Computed values

When the band of the Si-N stretch of NH2 bonded to Si (mixed with the motion of the slab's own bonds; 5 modes per cell) at the reacting site before the step N-H* + Hf(NMe2)4 → N-Hf(NMe2)3* + HNMe2 on β-Si3N4(0001) surface terminated with 6.0 NH2 and 6.0 NH per nm² (computational cell 1.5 nm² in area) is calculated with PBEsol, the average bond length for the stretching mode is 1.732 Å. When the band of the Si-H stretch of SiH2 bonded to two O (the lower in wavenumber of 2 such; one mode per cell) at the reacting site after the step O-H* + O-SiH2(NEt2)* → (O)2SiH2* + HNEt2 (earlier: SiH2(NEt2)2 binds at O-H and loses NEt2 as HNEt2) on a-InGaZnO4 terminated by OH at an areal density of 6.9 nm⁻² (computational cell 1.2 nm² in area) is calculated with PBEsol (remark: one small patch, and a learned potential made the glass; the product may have lower forms), the average bond length for the stretching mode is 1.515 Å.